crystal & system & functional & remark & result \\
\hline
Si$_{36}$N$_{22}$C$_{28}$H$_{54}$ model of a-SiCN:H at 39 at% H & reaction Si-N + NH3 → Si-NH2 + H-N of one molecule with one Si-N bond, at one 1.79 Å bond selected for low product energy, attacked Si coordinated by 4 N, leaving N by 3 Si, Si–N–Si angles of 112° and 127° to the breaking bond & PBE0-D3(BJ) on r2SCAN+rVV10 geometries & the glass is a bond-switching model & calculated zone-centre energy gap of the cell prior to the molecule's arrival 5.46 eV; calculated Γ–Γ gap of the periodic cell at the reactant-complex geometry 5.45 eV; calculated E$_{g}$(Γ) at the transition state 5.47 eV; calculated zone-center band gap of the reacted supercell 5.45 eV \\
OSG network (SiCOH) of composition Si$_{22}$C$_{22}$O$_{33}$H$_{66}$ with as many CH3 groups as silicon atoms & reaction Si-CH3 + NH3 → Si-NH2 + CH4 of one molecule with one Si-CH3 bond, single typical site: bond length 1.83 Å, Si under attack with 3 O and 1 C neighbors, departing C with 3 H and 1 Si neighbors and angles to the bond of 110°, 111° and 111° & PBE0-D3(BJ) on r2SCAN+rVV10 geometries & the glass is a bond-switching model; the molecule splits at another bond first & calculated zone-center band gap of the reacted supercell 6.95 eV \\